Computed values

When a film with its surfaces parallel to the (101̄0) planes of Fe-Ga-Al compound FeGa₂Al₆ (~12 Å thick, indexed on the ordered crystal's axes, outermost Al replaced by Tl) is calculated with DFT (PBEsol), the calculated band gap is 0.00 eV. We ran r2SCAN-L on SnCSi₆ in I2₁2₁2₁, no. 24 and found that its calculated band gap is 0.18 eV. We ran HSE06 hybrid DFT on the (100) surface of Ni3GeSi2 in P21/m (11.4 Å film) and found that its calculated band gap is 0.00 eV. We ran QSGW on Ga₆P₅As in C2, no. 5 and found that its calculated band gap is 2.08 eV. We ran PBEsol+DMFT on the Zr-Co-Ni-Zn compound ZrCoNiZn in F4̄3m, no. 216 and found that its calculated band gap is 0.00 eV. When strontium calcium selenide (Sr₃CaSe₄) in Pm3̄m, no. 221 is calculated with HSEsol, the calculated band gap is 2.92 eV. We ran HSE06 hybrid DFT on SnGe₂Si₂ in P1, no. 1 and found that its calculated band gap is 0.82 eV. When the Ca-Mg-Cu compound CaMg₂Cu₂ in C2/m, no. 12 is calculated with HSE06 hybrid DFT, the calculated band gap is 0.00 eV. We ran HSE06 hybrid DFT on Cd₃ZnTe₃Se in Cm, no. 8 and found that its calculated band gap is 1.67 eV. We ran r2SCAN+D3(BJ) on MoReS₂Te₂ in Cm, no. 8 and found that its calculated band gap is 0.00 eV. We ran DFT (PBEsol) on hafnium cobalt germanide (HfCoGe₂) in P4/nmm, no. 129 and found that its calculated band gap is 0.00 eV. When a film with its surfaces parallel to the (001) planes of Mg-Y-Pd compound MgYPd (~13 Å thick, indexed on the ordered crystal's axes, outermost Y replaced by La) is calculated with HSE06 hybrid DFT, the calculated band gap is 0.00 eV. When the (100) facet of Ta-Zn compound Ta₈Zn in I4/mmm, no. 139 (9.6 Å slab) is calculated with HSE06 hybrid DFT, the calculated band gap is 0.00 eV. When the Ca-Au-Zn-Ga compound CaAuZn₂Ga in Fmm2, no. 42 is calculated with HSE06 hybrid DFT, the calculated band gap is 0.00 eV. When the (010) facet of scandium iron carbide (Sc₃FeC₄) in Immm, no. 71 (4.3 Å slab) is calculated with HSE06 hybrid DFT, the calculated band gap is 0.00 eV. As measured, bulk Sc3FeC4 (Immm) has a band gap of 0 eV (a metal, no gap). We ran DFT (PBEsol) on Y5Ge4 in C2/m and found that its calculated band gap is 0.00 eV. When the (11-20) surface of Li2ZrF6 in P-31m (7.5 Å film) is calculated with HISS, the calculated band gap is 7.49 eV. When the (010) facet of W-Mo compound W₂Mo₁₃ in P1̄, no. 2 (12.8 Å slab) is calculated with HSE06 hybrid DFT, the calculated band gap is 0.00 eV. We ran r2SCAN meta-GGA on the (010) facet of titanium tantalum nitride (Ti₅TaN₆) in C2/m, no. 12 (9.0 Å slab) and found that its calculated band gap is 0.00 eV. We ran HSE06+D3 on an ultrathin sheet of MoSeTe in Pnnm, no. 58 (N = 2 layers) and found that its calculated band gap is 1.61 eV. When the Ti-V-Ru-Ni compound TiVRu₄Ni₂ in Cmmm, no. 65 is calculated with r2SCAN+rVV10, the calculated band gap is 0.00 eV. When the (100) surface of Ca2SnS4 in Pbam (7.0 Å film) is calculated with r2SCAN meta-GGA, the calculated band gap is 1.33 eV. Experimentally, bulk Ca2SnS4 (orthorhombic) has a band gap of 2.32 eV. We ran r2SCAN meta-GGA on the (100) facet of barium nickel germanide (BaNiGe) in Pnma, no. 62 (8.8 Å slab) and found that its calculated band gap is 0.00 eV. When the (010) facet of La₃PSe₂ in C2/m, no. 12 (6.4 Å slab) is calculated with DFT (PBEsol), the calculated band gap is 0.00 eV. We ran HSE06 hybrid DFT on the (112̄0) facet of strontium nickel copper silicide (Sr₂NiCu₃Si₂) in P3m1, no. 156 (6.1 Å slab) and found that its calculated band gap is 0.00 eV. When the Ni-Zn compound Ni₄Zn in R3̄m, no. 166 is calculated with HISS, the calculated band gap is 0.00 eV. When the (111) facet of L12-ordered AgCu₃ (6.4 Å slab) is calculated with MS-B86bl, the calculated band gap is 0.00 eV. We ran HSE06+D3(BJ) on InAl₂Ga₃Se₅S in Cm, no. 8 and found that its calculated band gap is 1.94 eV. We ran HSE06 hybrid DFT on the (010) facet of Sr-Zn-Ga compound SrZnGa₂ in Cmcm, no. 63 (10.6 Å slab) and found that its calculated band gap is 0.00 eV. We ran HSE06 hybrid DFT on indium phosphide (InP) in P6₃/mmc, no. 194 and found that its calculated band gap is 0.00 eV. Measurements on InP (phase not stated) find a band gap of 1.42 eV (direct, at low temperature). When CsUO₃Br in P2₁/m, no. 11 is calculated with HISS, the calculated band gap is 4.43 eV. We ran HSE06 hybrid DFT on a film with its surfaces parallel to the (001) planes of NdTeCl (approximately 8 Å thick, with S on the outermost Te sites) and found that its calculated band gap is 1.77 eV.